DFT results

Formula	System	Theory	Remark	Result
a-SnO2	reaction Sn-O + CH3OH → Sn-OCH3 + H-O of one molecule with one Sn-O bond, single reaction site picked for a low TS: breaking bond 1.92 Å, first shell of attacked Sn 6 O, first shell of leaving O 2 Sn, angle at leaving atom 140°	r2SCAN+rVV10	this method missed its lab check on reaction energies; a learned potential made the glass; other bonds change too; the search is unsure in glasses with a metal; the attacked bond doesn't fully break	free energy of reaction (each gas at 1 bar, 25 °C) 1.27 eV; free energy of reaction (each gas at 1 bar, 400 °C) 2.08 eV; free energy of reaction (each gas at 1 bar, 900 °C) 3.11 eV
a-Hf2Si2O5N2	reaction Si-O + H2 → Si-H + H-O of one molecule with one Si-O bond, at one 1.63 Å bond picked for a low product, with the attacked Si bonded to 1 O and 3 N, and the leaving O to 1 Si and 2 Hf at angles of 123° and 126° to the bond	r2SCAN+rVV10	this method missed its lab check on reaction energies; a learned potential made the glass; other bonds change too; the search is unsure in glasses with a metal	free energy of reaction (each gas at 1 bar, 25 °C) 0.58 eV; free energy of reaction (each gas at 1 bar, 400 °C) 1.05 eV; free energy of reaction (each gas at 1 bar, 900 °C) 1.69 eV
non-crystalline SiO2 with 1 mol of OH per 6 mol of Si (simulation cell Si36O75H6)	reaction Si-OH + HBr → Si-Br + H2O of one molecule with one Si-OH bond, at a representative 1.61 Å Si–O bond, with the attacked Si coordinated by 4 O, and the leaving O by 1 H and 1 Si at 125° to that bond	r2SCAN+rVV10	this method missed its lab check on reaction energies; the glass is a bond-switching model	free energy of reaction (each gas at 1 bar, with the by-product removed to the gas, 25 °C) 0.52 eV; free energy of reaction (each gas at 1 bar, with the by-product removed to the gas, 400 °C) 0.48 eV; free energy of reaction (each gas at 1 bar, with the by-product removed to the gas, 900 °C) 0.44 eV
a-GeSe2	reaction Se-Se + HBr → Se-Br + H-Se of one molecule with one Se-Se bond, representative 2.35 Å Se–Se bond, attacked Se with 1 Se + 1 Ge neighbours, leaving Se with 1 Se + 1 Ge at 91° to the bond	r2SCAN+rVV10	this method missed its lab check on reaction energies; a learned potential made the glass; includes a lasting rearrangement of the glass	free energy of reaction (each gas at 1 bar, 25 °C) 0.65 eV; free energy of reaction (each gas at 1 bar, 400 °C) 1.18 eV; free energy of reaction (each gas at 1 bar, 900 °C) 1.86 eV
amorphous ZnSnO3	reaction Zn-O + H2O → Zn-OH + H-O of one molecule with one Zn-O bond, at one 2 Å bond picked for a low transition state, with the attacked Zn bonded to 4 O, and the leaving O to 2 Zn and 1 Sn at angles of 97° and 125° to the bond	r2SCAN+rVV10	this method missed its lab check on reaction energies; a learned potential made the glass; other bonds change too; the search is unsure in glasses with a metal; includes a lasting rearrangement of the glass	free energy of reaction (each gas at 1 bar, 25 °C) 0.56 eV; free energy of reaction (each gas at 1 bar, 400 °C) 1.24 eV; free energy of reaction (each gas at 1 bar, 900 °C) 2.12 eV
BPSG with an atomic ratio B:P:Si = 3:2:14 (modeled as Si28B6P4O75)	reaction P-O + HCl → P-Cl + H-O of one molecule with one P-O bond, one representative 1.56 Å P–O bond in a 138° P–O–Si linkage, with 4 O ligands on the attacked P and 1 P and 1 Si on the leaving O	r2SCAN+rVV10	this method missed its lab check on reaction energies; the glass is a bond-switching model	free energy of reaction (each gas at 1 bar, 25 °C) 1.13 eV; free energy of reaction (each gas at 1 bar, 400 °C) 1.70 eV; free energy of reaction (each gas at 1 bar, 900 °C) 2.43 eV